Simulation summary

Calculations on Cs2Ag2Cl (space group P4/mmm) with vdW-DF3-opt2 yield a net moment of 0.00 μB per atom.
Calculations on GeP2 (space group Pbam) (temperature: 300, bands: hse06, carriers: holes, doping: 19) with strained cells' levels (r2SCAN, without spin-orbit coupling) yield a holes' deformation potential of 2.3 eV.
Calculations on SrAlHO2 (space group Ima2) with r2SCAN (remark: without LO-TO splitting) yield a top optical phonon of 1097 cm⁻¹.
Calculations on BaSb2Te4 (space group P4/mmm) with r2SCAN+rVV10 yield a density of 6.11 g/cm³, a cohesive energy of 2.95 eV/atom and a states at Fermi level of 0.428 per eV per atom.
Calculations on CsCaI3 (space group Pm-3m) with HSE06 yield a calculated band gap of 4.79 eV.
With r2SCAN's bands fitted to HSE06's (with spin-orbit coupling), we obtain for ZnBe4S5 (space group P21) a band gap of the bands used, in HSE06 with spin-orbit coupling of 4.76 eV.
Calculations on IrGa3 (space group P63/mmc) with r2SCAN yield a density of 10.51 g/cm³, an energy above competing phases of 119 meV/atom, a cohesive energy of 4.20 eV/atom and a states at Fermi level of 0.32 per eV per atom.
Calculations on ScRhP (space group P-62m) with r2SCAN yield a volume of 15.1 Å³ per atom.